DFT results

Calculations on OH⁻-induced splitting of Si(CH3)3-NHSiH3 (SiCN model cluster) at its Si–N bond under aqueous conditions (3 extra explicit H2O, [etchant] = 1 M, associative pathway) with ωB97M-V/SMD//B3LYP-D4 (remark: this method missed its lab check; ωB97M-V's Si-N barriers are far below those from measured etch rates) yield a Gibbs energy of activation at 25 °C taken as the largest increase from the reactants or any preceding minimum of 92.5 kJ/mol, a log10 k (Eyring, per bond, k in s⁻¹, 25 °C, 1 M etchant) of -3.4 and a log10 of the bimolecular Eyring rate constant per bond (L mol⁻¹ s⁻¹, 25 °C, dilute limit) of -3.4. With transition-state theory on optB88-vdW//r²SCAN+rVV10, we obtain for the reaction O-H* + Mo(NtBu)2(NMe2)2 → O-Mo(NtBu)2(NMe2)* + HNMe2 (Mo(NtBu)2(NMe2)2 = bis(tert-butylimido)bis(dimethylamido)molybdenum) at a full inhibitor layer of acetylacetone (enol) (bound by Hacac + OH* → C5H7O2* + H2O; 3.6 per nm²), less one molecule per cell, on amorphous Al2O3 with 7.2 OH per nm² (1.11 nm² cell, gas at 10 Pa) (remark: not checked against measurements; a lower path may exist; one patch of a glass that a learned potential made; the slab has a lower form; with estimated vibrations) a base-10 logarithm of the reverse rate coefficient in s⁻¹ at 250 °C of 8.8 and a log10 of the reactive sticking probability at 250 °C of -17.2. With r²SCAN + harmonic transition-state theory, we obtain for a Si dangling bond with three Si back-bonds in the near-interface region of Si(001) covered by SiO2 (0.7 Å into the Si from interface 2, total charge +1, reaction: Si-H + H in a bond of the channel → bare Si + H2) (remark: one path at one site in one model; only H's modes are counted; no tunnelling; the same calculation in HSE06 missed its lab check) a deuterium kinetic isotope effect (kH/kD) for the backward reaction at 125 °C of 2.4 and a deuterium kinetic isotope effect (kH/kD) for the backward reaction at 400 °C of 2.2. With B3LYP-D4/C-PCM, we obtain for the first transition state in the aqueous cleavage of the Si-C bond of SiF-CH2 at a corner of the cage Si4(CH2)6, whose other corners bear H (a cluster model of SiC) by OH⁻ (3 further explicit waters, etchant at 1 mol/L, associative path; at this point: Si-O forms) a length of the Si–C bond to the leaving group of 1.881 Å, an imaginary frequency magnitude of 158 1/cm, a silicon–oxygen separation along the forming bond of 2.300 Å and an angle θ between the incipient bond and the bond to the leaving group (LG) of 83 °. With LAK ΔSCF on r²SCAN geometries, we obtain for an O atom (bonded to 2 Zr at 1.99 to 2.16 Å and 1 Ti at 2.03 Å; 2.0 Å into the amorphous ZrO2 from the electrode's outer plane) in a stack of amorphous ZrO2 between TiN(001) electrodes (remark: atoms' shifts narrowly missed their lab check; one small model of the interface; the stack has a lower, rebuilt form; the shift's zero is unsure by a few tenths of an eV) an EB − ⟨EB⟩ for O 1s (average taken in amorphous ZrO2, 3–5.5 Å from the metal) of -0.36 eV. Calculations on the reaction O-H* + Ru(tmm)(CO)3 → O-Ru(CO)3(tmm·H)* (Ru(tmm)(CO)3 = tricarbonyl(trimethylenemethane)ruthenium) at a full inhibitor layer of 2,2,6,6-tetramethyl-3,5-heptanedione (enol) (bound by Hthd + OH* → C11H19O2* + H2O; 1.4 per nm²) on amorphous SiO2 with 4.1 OH per 100 Å² of surface (1.45 nm² supercell) with HSE06-D3(BJ)//r²SCAN+rVV10 (remark: not checked against measurements; an unconfirmed saddle; one patch of a glass that a learned potential made; the reference layer relaxed to a lower form; the slab has a lower form) yield a TS energy relative to separated reactants of 1.53 eV, an Ea from the adsorbed state of 2.10 eV and a transition-state destabilization by the inhibitor (positive if raised), inhibited minus uninhibited surface at their respective best sites of 1.41 eV. With r²SCAN+rVV10 on rev-vdW-DF2 geometries, we obtain for an ordered monolayer of the thiol C11H24OS (R-SH → RS* + H*, R = 11-hydroxyundecyl, H* on a surface anion) on bare monoclinic HfO2(-111) (4.58 molecules per nm², 2 per cell) (remark: this kind of calculation missed its lab check; such changes were mostly too negative; protons moved, so the layer isn't quite the equation's product) a Φ_coated − Φ_uncoated (step in E_vac at zero band bending) of 0.53 eV. Calculations on anatase TiO2 with 2 Al for Ti and 1 O vacancy in 8 formula units (one quasi-random cell, stress-free, space group P-1, the ideal anatase cell's axes a ≤ b) with LDA (remark: the same calculation in r2SCAN+rVV10 missed its lab check; the anatase cell is partly reconstructed; its symmetry isn't settled) yield a soft-mode wavenumber along a of 371 1/cm, a frequency of the b-polarised soft phonon of 127 1/cm, a soft TO mode frequency for E ∥ c of 92 1/cm, a soft-mode fraction of the ionic dielectric constant along a of 0.12, a soft-mode dielectric strength normalised to the sum over all polar phonons (E ∥ b) of 0.12 and a relative weight of the soft mode in the phonon part of the permittivity (E ∥ c) of 0.12. With r²SCAN+rVV10, we obtain for atomic N adsorbed on AlN(0001), with NH2 on three in four of the top Al atoms and NH3 on the rest (coverage 1.00 per nm²) (remark: the slab has an unscreened polarization field; at best metastable, as a reacted form is lower in r2SCAN+rVV10) an E_def(surface) of 0.80 eV, an interaction energy between the deformed adsorbate and the deformed surface of -1.74 eV, a non-local dispersion part of the adsorption energy of -0.11 eV, a change in zero-point energy upon adsorption of 0.09 eV and a highest harmonic ν̃ of the adsorbate of 1019 1/cm. With LAK on r²SCAN geometries, we obtain for a Ga atom (bonded to 4 O; 3.18 Å from the defect) at interstitial H (charge +1; as a hydroxyl; nearest metals Ga at 2.4 Å, Zn at 2.4 Å, Zn at 2.6 Å, Ga at 3.2 Å and Zn at 3.4 Å) in amorphous In-Ga-Zn oxide (In:Ga:Zn = 1:3:6) (remark: such values missed their lab check; a learned potential made the glass) a ⁷¹Ga quadrupolar coupling constant C_Q of 13.6 MHz. With DD-r²SCAN, we obtain for a substitutional Te impurity at the O site in monoclinic Ga2O3 (lowest-energy configuration for each charge state) (remark: not checked against measurements) an ε(2+/0) − Ev of 2.89 eV, a shift per unit pressure of the (+2/0) defect level measured from the valence band edge, ET − EV of 16 meV/GPa and a rate of change with pressure of EC − ET for the (+2/0) level of 29 meV/GPa. Calculations on the gas-phase reaction Ti(NEt2)4 + H2S → Ti(NEt2)3(SH) + HNEt2 with PBE0-D3(BJ) (remark: not checked against measurements) yield a ΔH(298 K) of reaction of -52.9 kJ/mol and an entropy of reaction at 298 K and 1 bar of 39 J/(mol K). Calculations on SiF on Si-terminated t-WSi2(112) (surface cell area 1.24 nm²) with r²SCAN+rVV10//rev-vdW-DF2 (remark: not checked against measurements) yield a coverage-dependent average formation energy per adsorbate, θ = 0.8 nm⁻², relative to HF, SiH4 and H2 in the gas phase of -1.35 eV, a coverage-dependent average formation energy per adsorbate, θ = 9.6 nm⁻², relative to HF, SiH4 and H2 in the gas phase of -1.43 eV and a coverage-dependent average formation energy per adsorbate, θ = 10.5 nm⁻², relative to HF, SiH4 and H2 in the gas phase of -1.33 eV. Calculations on BHBr2* → BBr2* + H* on Mo(111) with harmonic transition-state theory on rev-vdW-DF2 (remark: this method missed its lab check on barriers; only an estimate, as no saddle converged; a reactant or product has no intact minimum; further bonds break past the saddle) yield a log₁₀ of the forward rate constant kf (s⁻¹) at 200 °C of 6.7, a log₁₀ of the forward rate constant kf (s⁻¹) at 300 °C of 7.8, a log₁₀ of the forward rate constant kf (s⁻¹) at 400 °C of 8.7 and a log10 of the reactive sticking coefficient at 300 °C of 0.0. Calculations on w-AlN:Sc with Sc at 4.17% of cation sites (zero external stress, random alloy modelled by one Al46Sc2N48 SQS, no domain walls) with LDA yield a d33 piezoelectric coefficient of 7.1 pm/V, a d31 piezoelectric coefficient of -2.9 pm/V, a d15 piezoelectric coefficient of -3.2 pm/V and a film piezoelectric modulus d33,f under substrate clamping, along c of 5.09 pm/V. With ωB97M-V//ωB97X-D3(BJ), we obtain for the gas-phase dissociation InH2(iPr) → InH(iPr) + H (remark: not checked against measurements) a bond dissociation energy (BDE) at 0 K of 3.00 eV. With HSE06 (relaxed in HSE06), we obtain for interstitial O in amorphous InGaZnO4 of low density (4.75 g/cm³) (at a site where it rests at charge 0 as a peroxide ion, with O bonded to Ga at 1.86 Å, and O bonded to Zn at 1.97 Å, In at 2.14 Å) (remark: a learned potential made the glass; not checked against measurements, and a related check on crystals missed; one site in one model) a correlation energy U of -0.71 eV. With scalar-relativistic r²SCAN, we obtain for an isolated neutral P–Ag atom pair (lowest-lying state found, taken as positive with the positive pole at Ag) a μ at 2 Å separation of 2.66 D and a μ at 2.2 Å separation of 2.80 D. With optB88-vdW//rev-vdW-DF2, we obtain for the reaction CH3CH(CH3)CH2CH(CH3)CH3* → CH3CH(CH3)CH2C(CH3)CH3* + H* on Ru(0001) (remark: the same calculation in rev-vdW-DF2 missed its lab check) an activation energy (Ea) relative to the adsorbed reactant state of 0.95 eV and an Ea,app (from the gas-phase reactant) of 0.06 eV. Calculations on an In atom (bonded to 5 O; 3.53 Å from the defect) at an O vacancy (charge +2; the missing O was bonded to 3 In and 1 Ga; nearest metals In at 2.2 Å, Ga at 2.3 Å, In at 2.3 Å, In at 2.8 Å and Ga at 3.1 Å) in amorphous indium-gallium oxide (3:1 In:Ga) with r²SCAN (remark: such values missed their lab check, which had only other elements; a learned potential made the glass) yield a ¹¹⁵In NMR quadrupolar coupling parameter C_Q of -337 MHz and a ηQ of 0.21. With r²SCAN, we obtain for interstitial F in 4H-SiC (space group P63mc) (4H polytype, charge -1) an on-site force constant of F along the softest direction of 14.9 eV/Å², a F self-force constant in the principal direction of intermediate stiffness of 16.8 eV/Å² and a largest eigenvalue of the on-site force-constant matrix of F of 16.8 eV/Å². With transition-state theory on RPBE with r²SCAN+rVV10's prefactor, we obtain for a single Cu adatom on the Cu_0.75Pd_0.25 surface alloy on Cu(100) (alloyed in the top layer only) (remark: not checked against measurements; the added element's arrangement is assumed; the prefactor is assumed, and may be tenfold off) a rate constant kex(25 °C) per path for exchange with a surface atom of 0.018 s⁻¹, a rate constant kex(100 °C) per path for exchange with a surface atom of 14 s⁻¹, a rate constant kex(250 °C) per path for exchange with a surface atom of 26000 s⁻¹ and a rate constant kex(400 °C) per path for exchange with a surface atom of 1.7e+06 s⁻¹. With optB88-vdW//rev-vdW-DF2, we obtain for the reaction AlH(CH3)2* → Al(CH3)2* + H* on Al/Ir-terminated IrAl(110) (remark: this method puts whole depositions too far uphill; a bond is so stretched that an adsorbate may be little more than its pieces) a reaction energy at infinite separation of the adsorbed species of 0.06 eV. With ωB97X-D3(BJ), we obtain for gaseous AlCl(OH) (name: chloro(hydroxo)aluminium) an Al–Cl interatomic distance of 2.103 Å, an Al–O interatomic distance of 1.698 Å and a θ_Cl-Al-O of 117 °.